Crystal & Symmetry & System & Method & Calculated largest eigenvalue gap in the neighborhood of the Fermi level [eV] & Calculated energy of the lowest unoccupied state relative to the highest occupied state [eV] & measured \\
\hline
InGaO3 & P1, no. 1 & - & HSE06@PBE & 2.519 & 2.519 & InGaO3 (β-Ga2O3 type, C2/m): band gap = 3.3 eV (approximate) \\
ordered Ga0.125Al0.875As0.5Sb0.5 & P1, no. 1 & - & PBE0@PBE & 1.817 & 1.817 & - \\
CdHg2SeTe2 & P3m1, no. 156 & neutral Te self-interstitial, cell size N_atoms = 24 & DFT-r2SCAN & 0.688 & 0.688 & - \\
Bi2O2S & Fmmm, no. 69 & neutral missing S atom, cell size N_atoms = 25 & optB88-vdW & 0.784 & 0.000 & - \\